DFT results

Task: estimate the hybrid DFT (HSE06) result for tetragonal Ni5PTe2 (space group I4/mmm, no. 139).
Answer: density of states within about 0.2 eV of the Fermi energy 0.364 states/eV per atom

Q: What does DFT (r2SCAN) give for cubic Y3MgC (space group Pm-3m, no. 221) (+1% uniaxial deformation along [110])?
A: The density of states within about 0.2 eV of the Fermi energy is 1.228 states/eV per atom, the energy difference ΔE with respect to the unstrained lattice is 0.743 meV atom⁻¹ and the longitudinal stress in uniaxial tension (+) or compression (−) is 0.991 GPa.

Task: estimate the DFT (LDA) result for C11b AlCr2 (space group I4/mmm, no. 139).
Answer: density of states within about 0.2 eV of the Fermi energy 0.831 states/eV per atom and Fermi velocity averaged over the Fermi surface 2.797 10⁵ m/s

Task: estimate the DFT (LDA) result for tetragonal Cu2IrTi (space group P4/mmm, no. 123).
Answer: density of states within about 0.2 eV of the Fermi energy 0.857 states/eV per atom and Fermi velocity averaged over the Fermi surface 2.681 10⁵ m/s

Task: estimate the DFT (r2SCAN) result for TaRh3 (space group P63/mmc).
Answer: density of states within about 0.2 eV of the Fermi energy 0.644 states/eV per atom

Q: What does DFT (r2SCAN) give for WC-type HfS (space group P-6m2, no. 187) (biaxial ε∥ = -1.2%, (11-20) plane)?
A: The density of states within about 0.2 eV of the Fermi energy is 0.063 states/eV per atom, the energy difference ΔE with respect to the unstrained lattice is 4.452 meV atom⁻¹ and the mean biaxial stress (tension positive) is -3.623 GPa.

Q: What does hybrid DFT (HSE06) give for LaZn2Sb (space group P4/mmm)?
A: The density of states within about 0.2 eV of the Fermi energy is 0.322 states/eV per atom and the Fermi velocity averaged over the Fermi surface is 7.444 10⁵ m/s.

Q: What does WC give for hexagonal Al2Pt4TiY (space group P-6m2, no. 187) (in the unit cell of YScPt4Al2)?
A: The density of states within about 0.2 eV of the Fermi energy is 0.651 states/eV per atom.

Task: estimate the DFT (LDA) result for rhombohedral ZnMg2Ba (space group R3m, no. 160).
Answer: density of states within about 0.2 eV of the Fermi energy 0.864 states/eV per atom and Fermi velocity averaged over the Fermi surface 3.743 10⁵ m/s

Q: What does DFT (LDA) give for WNbC2 (space group Amm2) (on the lattice of WMoC2)?
A: The density of states within about 0.2 eV of the Fermi energy is 0.580 states/eV per atom.

Task: estimate the MS2 result for rhombohedral Pd3Si2 (space group R-3m, no. 166).
Answer: density of states within about 0.2 eV of the Fermi energy 0.467 states/eV per atom

Task: estimate the DFT (r2SCAN) result for rhombohedral Ag2Mo (space group R-3m, no. 166).
Answer: density of states within about 0.2 eV of the Fermi energy 0.662 states/eV per atom, Fermi velocity averaged over the Fermi surface 6.312 10⁵ m/s, free-carrier plasma energy averaged over all directions 7.311 eV, ab-plane unscreened plasma frequency 7.695 eV, c-axis unscreened plasma energy 6.474 eV and ρ0λ averaged over transport directions 7.029 10⁻¹⁶ Ω m²

Task: estimate the DFT (r2SCAN) result for hexagonal ZnHf4C2S (space group P-6m2, no. 187).
Answer: density of states within about 0.2 eV of the Fermi energy 0.429 states/eV per atom

Task: estimate the HSE12s result for tetragonal Ta2ZrVGe2 (space group I4mm, no. 107).
Answer: density of states within about 0.2 eV of the Fermi energy 0.303 states/eV per atom

Task: estimate the DFT (r2SCAN) result for WCr2 (space group Fd-3m).
Answer: density of states within about 0.2 eV of the Fermi energy 1.358 states/eV per atom

Task: estimate the hybrid DFT (HSE06) result for Ti2RhSi2 (space group P4/mbm).
Answer: density of states within about 0.2 eV of the Fermi energy 0.308 states/eV per atom

Task: estimate the DFT (r2SCAN) result for orthorhombic Mo6Ta2TiZr (space group Amm2, no. 38) (-1.5% biaxial strain in (001), no Poisson relaxation).
Answer: density of states within about 0.2 eV of the Fermi energy 0.790 states/eV per atom, energy difference ΔE with respect to the unstrained lattice 11.12 meV atom⁻¹ and mean biaxial stress (tension positive) -7.402 GPa

Task: estimate the r2SCAN+rVV10 result for PdCo3Si4 (space group R3).
Answer: density of states within about 0.2 eV of the Fermi energy 0.420 states/eV per atom

Task: estimate the r2SCAN+SOC result for monoclinic NbTaGe2Si2 (space group C2/m, no. 12).
Answer: density of states within about 0.2 eV of the Fermi energy 0.272 states/eV per atom

Q: What does DFT (PBEsol) give for rhombohedral W3V2Ta2 (space group R-3m, no. 166)?
A: The density of states within about 0.2 eV of the Fermi energy is 0.973 states/eV per atom, the modulus of rigidity (Hill average) is 66.15 GPa, the VRH Young's modulus is 182.5 GPa, the C11 is 341.2 GPa, the C12 is 200.7 GPa and the C13 is 211.9 GPa.

Q: What does LDA (VWN) give for trigonal Pt2TiSe6 (space group P-3m1, no. 164) (at a pressure of 8 GPa)?
A: The density of states within about 0.2 eV of the Fermi energy is 0.286 states/eV per atom.

Task: estimate the OFR2 result for rhombohedral Ga4HgP4Te (space group R3m, no. 160).
Answer: density of states within about 0.2 eV of the Fermi energy 0.056 states/eV per atom

Q: What does DFT (LDA) give for orthorhombic ZnPt2Y2 (space group Immm, no. 71)?
A: The density of states within about 0.2 eV of the Fermi energy is 0.679 states/eV per atom.

Q: What does r2SCAN+D3(BJ)-ATM give for monoclinic MoZrS4 (space group Cm, no. 8)?
A: The density of states within about 0.2 eV of the Fermi energy is 0.540 states/eV per atom.

Task: estimate the WC result for tetragonal InTi2LuC (space group P4/mmm, no. 123) (in the unit cell of ScTi2InC).
Answer: density of states within about 0.2 eV of the Fermi energy 0.658 states/eV per atom

Q: What does optB86b-vdW give for tetragonal FeLaGe (space group I41md, no. 109) (remark: not the ground state)?
A: The density of states within about 0.2 eV of the Fermi energy is 1.449 states/eV per atom, the spin polarization near the Fermi level is -53.08 % and the maximum local spin moment is 2.110 μB.

Task: estimate the DFT (PBEsol) result for tetragonal AgPdY2 (space group P4/mmm, no. 123).
Answer: density of states within about 0.2 eV of the Fermi energy 0.779 states/eV per atom

Q: What does DFT (r2SCAN) give for hexagonal AlAuNb (space group P-6m2, no. 187) (in the unit cell of HfAuAl)?
A: The density of states within about 0.2 eV of the Fermi energy is 0.549 states/eV per atom, the Fermi velocity averaged over the Fermi surface is 2.746 10⁵ m/s, the free-carrier plasma energy averaged over all directions is 2.611 eV, the ab-plane unscreened plasma frequency is 2.409 eV, the c-axis unscreened plasma energy is 2.974 eV and the ρ0λ averaged over transport directions is 21.95 10⁻¹⁶ Ω m².

Q: What does rev-vdW-DF2 give for tetragonal AlCu6Mo (space group P4/mmm, no. 123)?
A: The density of states within about 0.2 eV of the Fermi energy is 0.365 states/eV per atom.

Q: What does DFT (PBEsol) give for hexagonal Mo2ZrC (space group P63/mmc, no. 194)?
A: The density of states within about 0.2 eV of the Fermi energy is 0.852 states/eV per atom.

Task: estimate the SCAN result for Nb3W (space group Pm-3n) (+1.12% shear strain between [001] and [110]).
Answer: density of states within about 0.2 eV of the Fermi energy 1.185 states/eV per atom

Q: What does HISS give for tetragonal Al4Ni3Ru (space group P4/mmm, no. 123)?
A: The density of states within about 0.2 eV of the Fermi energy is 0.210 states/eV per atom.